{"compound": "Pb2ClF5", "space_group": "I4mm", "method": "PBEsol", "formation energy from the elements [eV/atom]": -1.87}
{"compound": "NaNCO", "space_group": "R3m", "method": "HSE06", "calculated smallest valence-to-conduction band gap at the same k-point [eV]": 6.114}
{"compound": "IO2F", "space_group": "Cc", "system": "+3% isotropic strain within the (010) plane", "method": "rVV10", "cell length a [Å]": 8.733, "b lattice parameter [Å]": 5.376, "lattice constant c [Å]": 5.985, "calculated density [g/cm3]": 4.474, "avg. NN distance r_NN [Å]": 1.881, "shortest bond length from O to its first coordination sphere [Å]": 1.789}
{"compound": "β-KrF2", "method": "rVV10", "lowest optical phonon frequency at Γ (imaginary shown as negative) [cm⁻¹]": 39.54}
{"compound": "WZnAl2", "space_group": "I-4m2", "method": "PET-OMat-S (machine-learned potential)", "lowest optical phonon frequency at Γ (imaginary shown as negative) [cm⁻¹]": 134.1}
{"compound": "LaRuGe", "space_group": "P4/nmm", "method": "PBEsol", "formation energy from the elements [eV/atom]": -0.69}
{"compound": "PtPbBiO6", "space_group": "P312", "method": "HSE03", "density of electronic states g(E) within roughly 0.2 eV on either side of the Fermi level [states/eV per atom]": 0.290, "G_Hill [GPa]": 52.44, "Young's modulus (Voigt–Reuss–Hill average) [GPa]": 135.4, "elastic modulus C11 [GPa]": 232.7, "elastic modulus C12 [GPa]": 113.0, "elastic modulus C13 [GPa]": 71.05}
{"compound": "RaAs2O6", "space_group": "P-31m", "method": "PBEsol", "effective mass of electrons [m_0]": 0.40}
{"compound": "Zr3Ga", "space_group": "P63/mmc", "method": "HSE06", "formation energy from the elements [eV/atom]": -0.33}
{"compound": "SnHfSi2O8", "space_group": "P2/m", "method": "PET-OMAD-S (machine-learned potential)", "B_0 [GPa]": 244}
{"compound": "MgGa5O8", "space_group": "F-43m", "method": "HSE06", "calculated E_g [eV]": 0.00}
{"compound": "cubic MnZrF6", "system": "ε_biax = +1% in the (001) plane, all other strains zero", "method": "PBEsol", "magnetic moment [μB per atom]": 0.62}